First-principles data

* CoRhTaO6 (P42nm): hybrid DFT (HSE06) calculated band-gap energy 1.10 eV
* ordered Sr₂.₅Ca₀.₅AlO₄F (Fmm2, orthorhombic), V_Al: hybrid DFT (HSE06) (remark: further charges may be stable) (3+/2+) defect level above the top of the valence band 0.75 eV